{"formula": "W", "sg": "Im-3m", "case": "free-standing 0.67 nm thick (110) film, 3 atomic layers, with 7 F atoms/nm² adsorbed in an ordered layer on the top face", "xc": "DFT (r2SCAN)", "F height above the topmost atom of the film [Å]": 1.58, "closest contact distance from adsorbed fluorine to any tungsten atom [Å]": 2.13}
{"formula": "nickel disilicide (NiSi2)", "sg": "Fm-3m", "case": "unsupported 0.62-nm-thick nanosheet with (111) faces, made, 6 atomic layers, both faces Si-terminated and cut 0.78 Å above the next Ni layer, with 8 F atoms/nm² adsorbed in an ordered layer on the top face", "xc": "DFT (r2SCAN)", "F height above the topmost atom of the film [Å]": 1.60, "closest contact distance from adsorbed fluorine to any silicon atom [Å]": 1.60}
{"formula": "ruthenium aluminide (RuAl)", "sg": "Pm-3m", "case": "unsupported 2.95-nm-thick nanosheet with (110) faces, made, 14 atomic layers, with 7.9 F atoms/nm² adsorbed in an ordered layer on the top face", "xc": "DFT (r2SCAN)", "remark": "magnetic here, unlike the bulk, perhaps spuriously", "F height above the topmost atom of the film [Å]": 1.28, "closest contact distance from adsorbed fluorine to any aluminum atom [Å]": 1.97}
{"formula": "iridium (Ir)", "sg": "Fm-3m", "case": "unsupported 1.78-nm-thick nanosheet with (111) faces, made, 8 atomic layers, with 7.8 F atoms/nm² adsorbed in an ordered layer on the top face", "xc": "DFT (r2SCAN)", "F height above the topmost atom of the film [Å]": 1.93, "closest contact distance from adsorbed fluorine to any iridium atom [Å]": 1.93}